Task: estimate the r2SCAN molecular dynamics result for a recoiling Se atom in WSe2 (2H polytype, bonded to 3 W, 150-atom cell at 0 K, at r2SCAN+rVV10's lattice, kicked along [-0.18 -0.82 1 0.12], 50° from pointing at a bonded neighbour, on a line that passes 0.8 Å from the W atom 4.1 Å ahead, one trajectory after a recoil of 51.4 eV).
Answer: PKA displacement at t = 61.3 fs 3.08 Å, PKA displacement at t = 91.77 fs 3.37 Å, PKA displacement at t = 139.07 fs 3.09 Å, PKA displacement at t = 205.62 fs 2.14 Å, PKA displacement at t = 311.57 fs 1.67 Å and PKA displacement at t = 463.52 fs 0.26 Å

Q: What does r2SCAN ΔSCF on r2SCAN+rVV10 geometries give for a C atom (bonded to 2 H, C and P) of intact adsorbed BuPO3H2 on Ru(0001), with a quarter layer of O in hcp hollows (2×2) (coverage 0.57 per nm²) (remark: not checked against measurements)?
A: The core-level C 1s binding-energy shift (relative to C bonded to 2 H, C and P in gaseous BuPO3H2, after adding the adsorbate-free surface's work function) is -0.55 eV, the initial-state part of the C 1s shift (relative to C bonded to 2 H, C and P in gaseous BuPO3H2, after adding the adsorbate-free surface's work function) is 0.82 eV and the final-state (screening) part of the C 1s shift (relative to C bonded to 2 H, C and P in gaseous BuPO3H2, after adding the adsorbate-free surface's work function) is -1.37 eV.

Task: estimate the DFT-HSE06 result for an N atom (bonded to 3 Si at 1.80 to 1.81 Å; 3.2 Å from the defect's centre; 1.0 Å into the 4H-SiC from the interface at the C face (000-1) of 4H-SiC) at interstitial H (charge -1; 0.2 Å into the amorphous SiO2 from the interface at the C face (000-1) of 4H-SiC) in a stack of nitrided SiO2 on the (0001) and (000-1) faces of 4H-SiC (remark: one small model of the interface; atoms move off their sites).
Answer: ground-state N partial charge from intrinsic atomic orbitals -1.03 e

Q: What does PBEsol on r2SCAN+rVV10 geometries give for a ferroelectric Pca2_1 Hf0.5Zr0.5O2(001) film sandwiched between Ta-terminated TaN(111) electrodes under short-circuit conditions (8 cation planes thick, ordered alloy, rock-salt TaN strained to fit the film, abrupt single-domain model, polarization counted from cubic fluorite, with 1 O added for each outermost cation at its top interface, polarized away from the top interface) (remark: not checked against measurements; an electrode reconstructed in the reference capacitor; includes any change in the interface's reconstruction)?
A: The formation energy of the O-rich interface from the stoichiometric one, referenced to O2 at 0 K without correction is -4.79 eV per O added.

Task: estimate the rev-vdW-DF2 result for Bi_1 on clean GaAs(110) (remark: the same calculation in r2SCAN+rVV10 missed its lab check on metal adatoms).
Answer: adatom binding energy relative to the free atom (negative = bound) -2.047 eV

Task: estimate the DFT-r2SCAN result for dissolved Bi in W (Pm-3n) (remark: this method missed its lab check on differences between solutes).
Answer: activation energy for vacancy-mediated diffusion at equilibrium, referenced to the most stable site 6.01 eV

Q: What does HSE06 on r2SCAN geometries give for an O atom (bonded to 3 In and 1 Ga; 2.72 Å from the defect) at an O vacancy holding one H (charge +1; as H on metal; the missing O was bonded to 3 In and 1 Ga; nearest metals Ga at 1.8 Å, In at 2.2 Å, In at 2.5 Å, In at 2.8 Å and In at 3.6 Å) in a-In–Ga–Zn–O with cation ratio In:Ga:Zn = 10:1:1 (remark: such values missed their lab check; a learned potential made the glass; the structure isn't a minimum in HSE06)?
A: The C_Q(¹⁷O) is -2.74 MHz.

Task: estimate the r2SCAN+rVV10 result for the ligand transfer F* + Si(CH3)3(NMe2) → NMe2* + SiF(CH3)3, which hands NMe2 to a top Al atom (originally bonded to 4 F and 2 O) on amorphous AlOF (a-AlOF) (1.39 nm² cell) (remark: one site of one small amorphous model; the starting site has a lower form).
Answer: d(N–Al) of the new bond in the product 2.12 Å